DFT results

double perovskite Sr₂LuBiO₆ was studied in PBE, where its volume equals 14.9 Å³/atom. Within r2SCAN, MgFe2Cr3O8 (R-3m) is found to have a maximum on-site magnetic moment of 3.48 μB, a magnetic polarization J of 0.00 T, an absolute spin polarisation at the Fermi level of 100 % and an energy gain of the FM state over the most stable alternative spin configuration of -112 meV per magnetic atom. Mn₂CrOsO₆ (R3, #146) was studied in r²SCAN+U, where its volume equals 10.6 Å³/atom. Ba₂Nb₅O₉ (P4/mmm, #123) (temperature: 1200) was studied in PET-MAD corrected by r²SCAN, by classical dynamics at 300 K, where its αL(300 K) from MD with a DFT-corrected MLIP equals 8.9 ×10⁻⁶ K⁻¹. Cs₃Au₃SbP (R3m, #160) was studied in HSE06, where its magnetization M equals 0.00 μB per atom. clinopyroxene MgFeSi₂O₆ (C2/c, #15) was studied in r²SCAN+U (remark: the magnetic order is undecided), where its maximum on-site magnetic moment equals 3.38 μB, its magnetic polarization J equals 0.00 T and its energy gain of the FM state over the most stable alternative spin configuration equals 0.0 meV per magnetic atom. Within HSE06, Bi₃O₄I (P4/mmm, #123) is found to have a computed direct gap Eg^dir of 2.70 eV. FeSBr (Pmn21) was studied in r²SCAN+rVV10, where its magnetization M equals 0.00 μB per atom. Within r²SCAN+U, NiMnFeF₆ (Cm, #8) is found to have a maximum on-site magnetic moment of 4.26 μB, a magnetic polarization J of 0.73 T and an energy gain of the FM state over the most stable alternative spin configuration of -14.3 meV per magnetic atom. Within HSE06, CaCO₃ (R32, #155) is found to have a computed direct gap Eg^dir of 7.48 eV. AgAuI2 (P3221) was studied in r²SCAN+rVV10, where its mass density equals 7.55 g cm⁻³, its energy relative to competing phases equals 21 meV/atom and its E_coh per atom equals 2.61 eV atom⁻¹. RbClF2 (P4/mmm) was studied in diffusion Monte Carlo on cohesion (with LDA's fixed nodes, against r²SCAN+rVV10), where its ΔE_coh (DMC − DFT) equals -0.16 eV atom⁻¹.